We ran PBEsol on tetragonal Sn4LiCsCl10 [No. 97] and found that its theoretical smallest direct gap is 2.811 eV.

When orthorhombic CoNbGe [No. 62] is calculated with r2SCAN, the theoretical VBM–CBM gap is 0.0 eV.

We ran PBEsol on B2In3N4P [I-4m2] and found that its softest optical mode frequency at q = 0 (negative if unstable) is -342.6 cm^-1.

We ran r2SCAN on monoclinic CuPdRh6 [No. 12] (under biaxial strain of +0.75% in the (001) plane) and found that its unit-cell edge length a is 8.544 angstrom, its lattice constant b is 11.47 angstrom, its unit-cell parameter c is 7.536 angstrom, its ρ_calc is 11.89 g/cm^3, its average nearest-neighbor distance is 2.648 angstrom and its shortest center-to-vertex distance in the Pd coordination polyhedron is 2.680 angstrom.

We ran rev-vdW-DF2 on trigonal SnTi2Se6 [No. 162] ([11-20], [1-100] shear strain component = +3.6%) and found that its density of states within about 0.2 eV of the Fermi energy is 0.394 states/eV per atom, its strain energy is 2.287 meV/atom and its tangential stress is 0.896 GPa.

We ran GW (G₀W₀@r2SCAN) on tetragonal GaLaSrO4 [No. 107] and found that its theoretical VBM–CBM gap is 5.1 eV.

We ran r2SCAN on rhombohedral TaCsCl6 [No. 148] (remark: doubtful) and found that its hole effective mass mh* harmonically averaged over directions is 2.199 m₀.

When cubic FeBe5 [No. 216] (ferromagnetic) is calculated with PBEsol, the magnetization M is 0.2 μ_B/atom.

When hexagonal Ni7Ti [No. 187] (at the lattice parameters of VNi7) is calculated with PBEsol+SOC, the maximum site-projected spin moment is 0.259 μB and the max. abs. orbital moment on a single atom is 0.025 μB.

When PbZn7O8 [P3m1] is calculated with r2SCAN, the theoretical smallest direct gap is 2.431 eV.

We ran MACE-MPA-0+D3(BJ) (machine-learned potential) on Mg2SnSiN4 [I-4] (remark: without LO-TO splitting) and found that its highest phonon wavenumber at q = 0 (without LO–TO splitting) is 720 cm^-1.

When orthorhombic Au2RbCsSSe [No. 38] is calculated with PBEsol, the theoretical VBM–CBM gap is 1.2 eV.

We ran MVS on tetragonal SnAuCo2 [No. 123] (under biaxial strain of +1% in the (100) plane) and found that its magnetization M is 0.6 μ_B/atom.

When triclinic Ti2VTaSe8 [No. 2] is calculated with HSE06, the theoretical VBM–CBM gap is 0.0 eV.

When WTiSi2C4 [P3m1] (P3m1 order with 20% unlike pairs) is calculated with PBEsol, the V/N is 12 Å3/atom.

When Ga2AlPAs2 [P3m1] (at 3 GPa) is calculated with PET-OMat-S (machine-learned potential), the V/N is 22 Å3/atom.